Simulation summary

r2SCAN gives Zn₆YSr₂ (P6/mmm) a strontium 4d density of states at the Fermi energy per eV per strontium atom of 1.04, an yttrium 4d density of states at the Fermi energy per eV per yttrium atom of 1.61 and a zinc 3d density of states at the Fermi energy per eV per zinc atom of 0.008.